Simulation summary

SCAN+rVV10 run on Ga2TeSe4 [I4/m], uniaxial [001] strain of +1% finished: average electron effective mass = 0.23 m_0
HSE06 run on A-Gd2O3, ε_biax = +1.5% in the (10-10) plane, all other strains zero finished: max. atomic spin moment ms = 6.846 μB